- ilmenite-type magnesium metasilicate, at 12 GPa: GLLB-SC hole effective mass mh* harmonically averaged over directions 2.636 m₀